DFT results

r2SCAN meta-GGA predicts that BaHfF$_{6}$ (barium hexafluorohafnate) [Cmme, orthorhombic] has an E$_{form}$ of -4.18 eV per atom.
r2SCAN meta-GGA gives potassium hafnium fluoride (K$_{5}$Hf$_{2}$F$_{13}$) [C2/m, monoclinic] a vibrational free energy at 50 K of 43 meV atom⁻¹, a vibrational free energy at 100 K of 40 meV atom⁻¹, a vibrational free energy at 200 K of 25 meV atom⁻¹, a vibrational free energy at 298 K of 0.0 meV atom⁻¹, a vibrational free energy at 600 K of -116 meV atom⁻¹ and a vibrational free energy at 1000 K of -329 meV atom⁻¹.
r2SCAN meta-GGA gives ε-silver vanadium oxide an effective longitudinal optical phonon frequency of 61 meV.
r²SCAN+rVV10 predicts that ordered GeSe$_{0.875}$S$_{0.125}$ [P$\bar{1}$, triclinic] (temp. 300 K) has a 3rd-order/2nd-order force ratio in percent for thermal displacements with classical statistics of 19 and a percent 4-phonon contribution to τ⁻¹ of heat-carrying phonons of 10.
r2SCAN meta-GGA gives the Rh 3d level in yttrium rhodium germanide (Y$_{3}$Rh$_{4}$Ge$_{13}$) [Pm$\bar{3}$n, cubic] (reference: rhodium, in space group 225) a binding energy relative to the Fermi level of 307.81 eV, a shift in binding energy of 0.61 eV, a ΔBE (initial-state contribution) of 0.10 eV and a screening contribution to the core-level shift of 0.51 eV.
r²SCAN with spin–orbit coupling gives electrons as charge carriers in titanium tin fluoride (TiSnF$_{6}$) [C2/c, monoclinic] (remark: The electrons are so heavy that they may hop rather than move in bands, which the calculation assumes) an absolute Seebeck coefficient S(T = 900 K) at doping level N = 1e+18 cm⁻³ of -887 μV K⁻¹, an absolute Seebeck coefficient S(T = 900 K) at doping level N = 1e+19 cm⁻³ of -689 μV K⁻¹, an absolute Seebeck coefficient S(T = 900 K) at doping level N = 1e+20 cm⁻³ of -490 μV K⁻¹ and an absolute Seebeck coefficient S(T = 900 K) at doping level N = 1e+21 cm⁻³ of -292 μV K⁻¹.
DFT (PBEsol) predicts that L10 NiCo has a minority-spin electron-phonon coupling constant λ of 0.42 and a minority-spin transport electron-phonon coupling constant of 0.50.
r2SCAN meta-GGA gives GaZnON [Pmc2$_{1}$, orthorhombic] (temp. 600 K) a median phonon mean free path for heat conduction of 82 nm, a median group velocity v$_{g}$ of the heat carriers of 3.1 km s⁻¹ and a median phonon scattering time for heat-carrying modes of 25 ps.
r²SCAN+rVV10 gives Ba2SrS3 [P-3m1] a vibrational free energy at 50 K of 26 meV atom⁻¹, a vibrational free energy at 100 K of 21 meV atom⁻¹, a vibrational free energy at 200 K of -1 meV atom⁻¹, a vibrational free energy at 298 K of -35 meV atom⁻¹, a vibrational free energy at 600 K of -181 meV atom⁻¹ and a vibrational free energy at 1000 K of -434 meV atom⁻¹.
r2SCAN meta-GGA gives scandium cobalt carbide (Sc$_{3}$CoC$_{4}$) [Immm, orthorhombic] a vibrational free energy at 50 K of 78 meV atom⁻¹, a vibrational free energy at 100 K of 77 meV atom⁻¹, a vibrational free energy at 200 K of 72 meV atom⁻¹, a vibrational free energy at 298 K of 59 meV atom⁻¹, a vibrational free energy at 600 K of -12 meV atom⁻¹ and a vibrational free energy at 1000 K of -161 meV atom⁻¹.
r²SCAN+U predicts that K2Fe(SO4)2·2H2O [P-1] (remark: without LO-TO splitting) has a highest-frequency Γ mode without LO–TO splitting of 3609 1/cm.
r²SCAN+U+rVV10 gives VOBr (vanadium(III) oxybromide) [Pmmn, orthorhombic] (temp. 300 K) a 50% thermal conductivity accumulation frequency at 100 nm grain size of 111 1/cm and a 90% thermal conductivity accumulation frequency at 100 nm grain size of 405 1/cm.
r2SCAN meta-GGA gives NbNaKOF$_{5}$ [P4/nmm, tetragonal] a static relative permittivity of 5.4.
HSE06 with spin–orbit coupling predicts that electrons in Ag2Mg2TeO6 [C2/m] has an absolute Seebeck coefficient S(T = 900 K) at doping level N = 1e+18 cm⁻³ of -553 μV K⁻¹, an absolute Seebeck coefficient S(T = 900 K) at doping level N = 1e+19 cm⁻³ of -356 μV K⁻¹ and an absolute Seebeck coefficient S(T = 900 K) at doping level N = 1e+20 cm⁻³ of -171 μV K⁻¹.
r²SCAN and HSE06 predicts that LaCoN3 [P-1] has an optical permittivity ε$_{opt}$ of 7.77, a lattice contribution to the permittivity ε$_{latt}$ of 13.9, a refractive index n of 2.79, a birefringence of 1.229, a below-bandgap Fresnel reflectance of 0.223 and an electronic polarisability of 12.8 Å³ per formula unit.
r²SCAN and r²SCAN+rVV10 predicts that C$_{2}$H$_{3}$InO$_{5}$ [I$\bar{4}$2d, tetragonal] has a refractive index for light polarized perpendicular to the c axis of 1.613 and a refractive index for light polarized along the c axis of 1.651.
r²SCAN+U predicts that silver chromium fluoride (Ag$_{2}$CrF$_{5}$) [Immm, orthorhombic] has a minimum chromium–fluorine bond distance d$_{min}$ of 1.90 Å and a minimum silver–fluorine bond distance d$_{min}$ of 2.42 Å.
r2SCAN meta-GGA gives SrAu$_{2}$Ga$_{2}$ intermetallic [P4/nmm, tetragonal] (remark: without LO-TO splitting) a highest-frequency Γ mode without LO–TO splitting of 180 1/cm.
r²SCAN with spin–orbit coupling gives InBa$_{2}$SbS$_{5}$ [Cmc2$_{1}$, orthorhombic] a S$_{a}$ (undoped, 900 K) of -434 μV K⁻¹, a Seebeck coefficient S$_{b}$ of the undoped material at 900 K of 65 μV K⁻¹ and an intrinsic Seebeck coefficient along the c axis at 900 K of 666 μV K⁻¹.
r2SCAN meta-GGA gives CaZr4(PO4)6 [R-3] (remark: without LO-TO splitting) a highest-frequency Γ mode without LO–TO splitting of 1236 1/cm.
HSE06 with spin–orbit coupling predicts that electrons as charge carriers in rhodium tungsten oxide (Rh$_{2}$WO$_{6}$) [P4$_{2}$/mnm, tetragonal] has an absolute Seebeck coefficient S(T = 900 K) at doping level N = 1e+18 cm⁻³ of -608 μV K⁻¹, an absolute Seebeck coefficient S(T = 900 K) at doping level N = 1e+19 cm⁻³ of -427 μV K⁻¹, an absolute Seebeck coefficient S(T = 900 K) at doping level N = 1e+20 cm⁻³ of -245 μV K⁻¹ and an absolute Seebeck coefficient S(T = 900 K) at doping level N = 1e+21 cm⁻³ of -137 μV K⁻¹.
r²SCAN+rVV10 predicts that NH$_{3}$BH$_{3}$ (ammonia borane) [Cmc2$_{1}$, orthorhombic] has a B a-axis RMS displacement at 298 K of 0.176 Å, a r.m.s. amplitude of vibration of boron parallel to the b axis at 298 K of 0.171 Å and an rms thermal displacement of B atoms parallel to c at 298 K of 0.188 Å.
r2SCAN meta-GGA gives AlSiP [P3m1, trigonal] (remark: signs depend on the cell's orientation) a 33 component of the linear electro-optic tensor r of 0.95 pm/V, a 13 component of the linear electro-optic tensor r of -0.33 pm/V, a 51 component of the linear electro-optic tensor r of -0.27 pm/V and a 22 component of the linear electro-optic tensor r of -0.26 pm/V.
r2SCAN meta-GGA predicts that lanthanum chromium germanide (LaCrGe$_{3}$) [P6$_{3}$/mmc, hexagonal] has a thermal expansion coefficient along the a axis at 300 K of 14.4 10⁻⁶/K, a coefficient of linear thermal expansion (CLTE) parallel to b at 300 K of 14.4 10⁻⁶/K and a c-axis CTE at 300 K of 17.3 10⁻⁶/K.